DFT results

- 4H-Cu (P6$_{3}$/mmc, No. 194), +0.5% axial strain in the [11$\bar{2}$0] direction: EAM (force field) energy difference ΔE with respect to the unstrained lattice 0.108 meV/atom, σ (uniaxial, tension positive) 0.577 GPa
- GeSc$_{2}$SeTe$_{3}$ (Imm2, No. 44), -0.75% axial strain in the [001] direction: DFT-PBEsol energy difference ΔE with respect to the unstrained lattice 0.533 meV/atom, σ (uniaxial, tension positive) -0.801 GPa
- Hf$_{3}$SSe$_{5}$ (R3, No. 146), ε$_{biax}$ = -0.5% in the (0001) plane: r²SCAN+D3(BJ) energy difference ΔE with respect to the unstrained lattice 0.656 meV/atom, average in-plane stress (tensile positive) -0.781 GPa
- CdMg$_{3}$S$_{2}$Se$_{2}$ (Cmm2, No. 35), ε$_{biax}$ = +0.75% in the (001) plane: DFT-PBE energy difference ΔE with respect to the unstrained lattice 0.387 meV/atom, average in-plane stress (tensile positive) 0.311 GPa
- ordered In$_{0.75}$Al$_{0.25}$N (Cm, No. 8), ε$_{biax}$ = +1.5% in the (001) plane: TPSS energy difference ΔE with respect to the unstrained lattice 4.007 meV/atom, average in-plane stress (tensile positive) 3.195 GPa
- hexagonal CeYCo₆B₄ (P6/mmm), +3% biaxial strain in the (0001) plane, other dimensions held: DFT-r2SCAN (remark: doubtful) energy difference ΔE with respect to the unstrained lattice 28.81 meV/atom
- GeMoSi$_{7}$W$_{3}$ (Imm2, No. 44), ε$_{biax}$ = +2.4% in the (001) plane, all other strains zero: PET-OMat-S (machine-learned potential) energy difference ΔE with respect to the unstrained lattice 22.61 meV/atom, average in-plane stress (tensile positive) 10.38 GPa
- CdMgTe$_{4}$Zn$_{2}$ (Cm, No. 8), ε$_{biax}$ = -1.5% in the (001) plane: DFT-r2SCAN energy difference ΔE with respect to the unstrained lattice 2.993 meV/atom, average in-plane stress (tensile positive) -0.979 GPa
- Al$_{2}$GaP$_{3}$ (Cc, No. 9), ε$_{biax}$ = +1.5% in the (001) plane: GFN1-xTB (tight binding) energy difference ΔE with respect to the unstrained lattice 4.386 meV/atom, average in-plane stress (tensile positive) 2.132 GPa
- Si$_{4}$TiW (Amm2, No. 38), ε$_{biax}$ = +1.6% in the (001) plane, all other strains zero: SevenNet-0 (machine-learned potential) energy difference ΔE with respect to the unstrained lattice 7.878 meV/atom, average in-plane stress (tensile positive) 5.339 GPa
- Al$_{3}$As$_{5}$Ga$_{3}$N (Pm, No. 6), -1.2% axial strain in the [001] direction: GFN1-xTB (tight binding) energy difference ΔE with respect to the unstrained lattice 0.859 meV/atom, σ (uniaxial, tension positive) -1.115 GPa
- N$_{5}$Sc$_{3}$Y$_{2}$ (C2/m, No. 12), ε$_{biax}$ = +0.75% in the (001) plane: DFT-PBEsol energy difference ΔE with respect to the unstrained lattice 1.719 meV/atom, average in-plane stress (tensile positive) 3.094 GPa